Computed values

Calculations on Ba_Rb in VKRb2OF5 (I4mm) (1 out of 6) with DD-RSH-CAM (remark: doubtful) yield a calculated widest gap near the Fermi level of 3.769 eV.
Calculations on Cd5ZnSe5Te (P1) with DD-r2SCANH yield a calculated widest gap near the Fermi level of 1.648 eV and a calculated gap between filled and empty levels of 1.648 eV.